First-principles data

## TaNb6N7 (space group P-6m2), -2.4% biaxial strain in the (0001) plane
DFT-PBE results
energy difference ΔE with respect to the unstrained lattice: 30.48 meV/atom
avg. in-plane stress (+ = tension): -19.10 GPa

## monoclinic ZrGeSiN4 (space group Cm, monoclinic)
mBJ results
m_h* (harmonic average over directions): 0.871 m₀

## tetragonal ordered LiGa0.5Al0.5Ge (space group P-4m2, tetragonal)
PET-OMat-S (machine-learned potential) results
energy relative to the R3m ordering: 1.224 meV/atom

## cubic ordered Ga0.25Al0.75N (space group P-43m, cubic), biaxial ε_∥ = +0.8%, (001) plane
DFT-PBEsol results
mass per unit volume: 3.983 g/cc
mean nearest-neighbour (NN) spacing: 1.906 Å
shortest bond length from Al to its first coordination sphere: 1.900 Å
longest center-to-vertex distance in the Al coordination polyhedron: 1.900 Å
strain along the (001) plane normal: -0.892 %

## tetragonal InGe (space group I-4m2, tetragonal)
DFT (LDA) results
D(E) averaged from about 0.2 eV below to about 0.2 eV above E_F: 0.479 states/eV per atom
mean carrier speed at the Fermi energy: 10.54 10⁵ m/s

## monoclinic In4ISe2S (space group Cm, monoclinic)
rev-vdW-DF2 results
shortest bond length from Se to its first coordination sphere: 2.675 Å
longest center-to-vertex distance in the Se coordination polyhedron: 2.691 Å

## perovskite KTaO3, biaxial ε_∥ = +2%, (001) plane
SevenNet-l3i5 (machine-learned potential) results
lowest zone-centre optic mode frequency (negative when imaginary): -210.9 1/cm

## Mg2SnBr6, 2D sheet
HSE03 results
valence band maximum below the vacuum level: 6.7 eV

## MnFe2Ni9 (space group P4/mmm)
RPBE results
remark: doubtful: it includes the strain energy of another functional's geometry
ΔE_f: -0.1 eV/atom

## Ti3ZrSi8 (space group Cm)
DFT-PBE results
computed band-gap energy: 0.0 eV

## monoclinic PdAuAg6In4 (space group Cm, monoclinic)
DFT-PBEsol results
mean distance between the palladium site and the 12 closest atoms: 2.918 Å

## rutile GeO2 (space group P42/mnm), -3.6% uniaxial strain along [001]
PET-OMAD-S (machine-learned potential) results
lowest zone-centre optic mode frequency (negative when imaginary): 161.1 1/cm

## hexagonal ZrN (space group P6_3/mmc, hexagonal), biaxial ε_∥ = +1.5%, (0001) plane
PET-OMAD-S (machine-learned potential) results
lowest zone-centre optic mode frequency (negative when imaginary): 166.3 1/cm

## orthorhombic Ga2AlAs3 (space group Imm2, orthorhombic)
DFT-PBEsol results
computed direct band gap: 0.601 eV

## hexagonal TiSeTe (space group P-6m2, hexagonal)
PBE+D3(BJ) results
V/N: 23 Å^3/atom

## rhombohedral In3SbS3 (space group R3c, rhombohedral)
DFT-PBEsol results
ΔE_f: -0.4 eV/atom